{"formula": "W4MoO12", "sg": "I4/mmm", "case": "neutral O interstitial, 34-atom cell, from the pure elements", "xc": "r²SCAN", "defect formation enthalpy ΔHf [eV]": -1.1}
{"formula": "MoPt3", "sg": "P4/mmm, tetragonal", "case": "neutral platinum-on-molybdenum antisite (Pt_{Mo}), molybdenum-rich, 36 atoms/cell", "xc": "HSE06", "remark": "doubtful: it includes the strain energy of another functional's geometry", "defect formation enthalpy ΔHf [eV]": 0.9}
{"formula": "Cu6MnWSe8", "sg": "P-4m2, tetragonal", "case": "neutral interstitial selenium (Se_{i}), 32-atom host supercell, chemical potentials taken from the elemental phases", "xc": "MACE-MPA-0 (machine-learned potential)", "defect formation enthalpy ΔHf [eV]": 1.4}
{"formula": "In4GaAl2As7", "sg": "R3m, rhombohedral", "case": "neutral interstitial indium (In_{i}), 42-atom host supercell, chemical potentials taken from the elemental phases", "xc": "LDA", "remark": "doubtful: it includes the strain energy of another functional's geometry", "defect formation enthalpy ΔHf [eV]": 1.7}
{"formula": "PdNb2S6", "sg": "C2/m", "case": "neutral Pd interstitial, 27-atom cell, from the pure elements", "xc": "rVV10", "defect formation enthalpy ΔHf [eV]": 0.1}
{"formula": "TaPt3Se8", "sg": "P-3m1, trigonal", "case": "neutral selenium monovacancy (V_{Se}) (site 2 of 4), 36-atom host supercell, chemical potentials taken from the elemental phases", "xc": "PET-OMAD-S (machine-learned potential)", "remark": "doubtful: it includes the strain energy of another functional's geometry", "defect formation enthalpy ΔHf [eV]": 1.9}
{"formula": "MoNi2Si3", "sg": "Pmc21, orthorhombic", "case": "neutral nickel monovacancy (V_{Ni}) (next to 3 Mo, 2 Ni and 5 Si), 24-atom host supercell, chemical potentials taken from the elemental phases", "xc": "r²SCAN", "defect formation enthalpy ΔHf [eV]": 2.1}
{"formula": "Ca2Pt3ZnSi4", "sg": "P-4m2, tetragonal", "case": "neutral silicon monovacancy (V_{Si}) (site 3 of 3), 40-atom host supercell, chemical potentials taken from the elemental phases", "xc": "OFR2", "remark": "doubtful: it includes the strain energy of another functional's geometry", "defect formation enthalpy ΔHf [eV]": 1.7}